{"compound": "LiCeTiO4", "space_group": "P4/nmm", "method": "DFT-r2SCAN", "bulk modulus [GPa]": 129}
{"compound": "monoclinic Mg2BN2Br", "space_group": "C2/c, no. 15", "system": "(22-1) face", "method": "DFT-r2SCAN", "surface energy [J/m²]": 0.69}
{"compound": "hexagonal Mg-Cu-Zn compound Mg2Cu3Zn", "space_group": "P63/mmc, no. 194", "method": "DFT-r2SCAN", "energy of formation [eV per atom]": -0.17}
{"compound": "cubic barium gallium oxide Ba3GaO", "space_group": "Pm-3m, no. 221", "method": "r²SCAN+rVV10", "energy of formation [eV per atom]": -1.33}